Simulation summary

alpha-ZrSi (Pnma), (100) surface, 3.5 Å film | GGA-PBEsol | DOS near EF (about ±0.2 eV): 0.912 states/eV per atom
TeI, Se replacing I (SeI) (2-fold site) in a sheet, 1 out of 16 | PBE+D3 (remark: doubtful: the moment doesn't fit the electron count, so bands are partly filled on this k-mesh) | net spin magnetisation per cell: 0.500 μ_B | largest local spin magnetic moment μ_spin: 0.061 μ_B
monoclinic GeSiO₄ (C2) | GGA-PBEsol | mean nearest-neighbour (NN) distance of silicon for a coordination number of 4: 1.622 Å
orthorhombic TiSiO₄ (Cmmm) | GGA-PBE | calculated Eg^dir: 1.123 eV
Bi₃SbSeSTe₄, 2D sheet | HSE06 (remark: doubtful) | conduction band minimum below the vacuum level: 4.26 eV
TaS₂, P replacing S (PS) in a sheet, 1 out of 24 | RPBE | work function Φ: 5.87 eV
trigonal GaAlP₂ (P3m1), Sn replacing P (SnP) (next to 3 Al and 1 Ga), 1 out of 18 | LDA (remark: doubtful) | net spin magnetisation per cell: 0.058 μ_B | largest local spin magnetic moment μ_spin: 0.008 μ_B
Ta, (111) surface slab, thickness ≈ 13 Å | LDA | work function Φ: 4.28 eV